Formula, System, Method, Remark, "Energy of the transition state less that on the clean surface, both relative to the gas [eV]"
Ru(acac)3* → Ru(acac)2* + acac* on Al-precovered Ru(10-15) (5.9 Al/nm²), "1.69 nm² cell, acac: acetylacetonate", optB88-vdW//rev-vdW-DF2, "the same calculation in rev-vdW-DF2 missed its lab check on clean surfaces' barriers; a lower path, on which other bonds change too, may exist; the clean surface was searched harder than the layer; it binds differently on the clean surface", 3.39
the reaction Ni(CH2CHCH2)2* → Ni(CH2CHCH2)* + CH2CHCH2* on Si-terminated NiSi2(111) precovered with 5.2 CH2CHCH2 per nm², 1.15 nm² cell, rev-vdW-DF2, "this method missed its lab check on clean surfaces' barriers; the layer has a lower arrangement that the search missed; the layer rearranges into a higher form than its reference, and a lower one may exist; the search may have missed a lower arrangement of the layer; it binds differently on the clean surface", 2.92
the reaction RuCl2(CO)3* → RuCl2(CO)2* + CO* on Al-terminated RuAl(100) precovered with 3.7 C2H5 per nm², 1.07 nm² cell, RPBE//rev-vdW-DF2, it binds differently on the clean surface, 2.16
reaction H2O2* → 2 OH* on Rh(111) precovered with 1.3 hfac per nm², "1.57 nm² cell, hfac: hexafluoroacetylacetonate", rev-vdW-DF2, this method missed its lab check on clean surfaces' barriers; the saddle is mainly another motion than the bond's breaking; the clean surface's value is doubtful; the clean surface's cell may differ in width, -0.41
reaction Ni(dmap)2* → Ni(CH3N(CH3)CHCH(CH3)O)(dmap)* + H* on Ni/Si-terminated NiSi(111) precovered with 3.9 I per nm², "1.54 nm² cell, dmap: 1-dimethylamino-2-propoxide", optB88-vdW//rev-vdW-DF2, "the same calculation in rev-vdW-DF2 missed its lab check on clean surfaces' barriers; the barrier may be far too high, as the path may not begin at the reactant's lowest pose; the layer rearranges into a higher form than its reference, and a lower one may exist; the clean surface was searched harder than the layer", 0.87
reaction Ir(C2H4)2(acac)* → Ir(C2H4)(acac)* + C2H4* on Ir(111) precovered with 7.4 O per nm², "1.61 nm² cell, acac: acetylacetonate", r²SCAN+rVV10//rev-vdW-DF2, the same calculation in rev-vdW-DF2 missed its lab check on clean surfaces' barriers; the clean surface's value is doubtful; it binds differently on the clean surface, 1.57
the reaction MoCp(CO)2(NO)* → Mo(CO)2(NO)* + (Cp)* on Mo(110) precovered with 11.4 O per nm², 1.75 nm² cell, optB88-vdW//rev-vdW-DF2, "the same calculation in rev-vdW-DF2 missed its lab check on clean surfaces' barriers; the layer has a lower arrangement that the search missed; the layer rearranges into a higher form than its reference, and a lower one may exist; the clean surface's value is doubtful", 3.51
reaction SiH3CH3* → CH3* + SiH3* on Ni-terminated δ-Ni2Si(100) (axes b < a < c) precovered with 5.7 Cl per nm², slab area 1.05 × 10⁻¹⁴ cm² per cell, rev-vdW-DF2, "this method missed its lab check on clean surfaces' barriers; the layer rearranges into a higher form than its reference, and a lower one may exist; the barrier may be too low, as DFT didn't follow the whole path; the clean surface's value is doubtful", 0.74
reaction Ni(acac)2* + H* → Ni(acac)* + Hacac* on Al/Ni-terminated NiAl(110) precovered with 11.0 H per nm², "1.64 nm² cell, Hacac: acetylacetone (enol), acac: acetylacetonate", r²SCAN+rVV10//rev-vdW-DF2, "the same calculation in rev-vdW-DF2 missed its lab check on clean surfaces' barriers; a lower path, on which other bonds change too, may exist; only an estimate, as no saddle converged; the clean surface's cell may differ in width; the clean surface's value is doubtful; it binds differently on the clean surface", 0.30
reaction Sc(Me-amd)Cp2* → Sc(CH3NC(CH3)NCH2)Cp2* + H* on Al/Sc-terminated Al3Sc(111) precovered with 2.5 CH3CH(CH2)CH3 per nm², "2.03 nm² cell, Me-amd: N,N'-dimethylacetamidinate", RPBE//rev-vdW-DF2, -, 0.77